{"compound": "InGaZnO4", "space_group": "P2/m", "system": "Al on Zn's site next to interstitial O, Ga and Zn ordered in rows, charge 0, spin 1/2, about C1 symmetry, nucleus: Zn with 5 O at 2.00 to 2.22 Å, 2.38 Å from the atom with the most spin", "method": "PBEsol on HSE06 geometries", "remark": "this charge is never the stable one", "C_Q(⁶⁷Zn) [MHz]": -11.0, "N↑ − N↓ in the atom's Voronoi cell [electrons]": 0.020}
{"compound": "wurtzite ZnO", "space_group": "P63mc", "system": "Si on Zn's site next to a vacancy of Zn, charge +1, spin 1/2, about C1 symmetry, nucleus: Zn with 4 O at 1.93 to 2.01 Å, 2.01 Å from the atom with the most spin", "method": "DD-PBE0 on HSE06 geometries", "C_Q(⁶⁷Zn) [MHz]": 16.8, "N↑ − N↓ in the atom's Voronoi cell [electrons]": 0.008}